Calculated properties

Ca3Ag2Zn (Cmmm)
functional: r²SCAN
width of the hyperbolic frequency range: 0.00 eV
mean imaginary part of the interband dielectric function from 800 to 2500 nm: 6.6